R-3m RbTbSe2(0001) on Fm-3m HfO2(111)
functional: r2SCAN+rVV10 with HSE06 band edges
remark: 4f levels left out
valence band discontinuity ΔE_v (positive if higher in RbTbSe2): 4.94 eV
conduction band discontinuity ΔE_c (positive if higher in RbTbSe2): 2.05 eV

Fm-3m MgSe(100) on P-4m2 InGaP2(100) [zincblende (110)]
functional: r2SCAN+rVV10 with HSE06 band edges
valence band discontinuity ΔE_v (positive if higher in MgSe): -0.899 eV
conduction band discontinuity ΔE_c (positive if higher in MgSe): -0.143 eV